Compound; Space group; Case; Method; Calculated minimum direct band gap [eV]; Strain energy [meV atom⁻¹]; Uniaxial stress (+ tensile, − compressive) [GPa]
Sn4GeS4Se6; P3m1; +1.2% uniaxial strain along [0001]; HSE06+D3; 1.101; 0.104; 0.191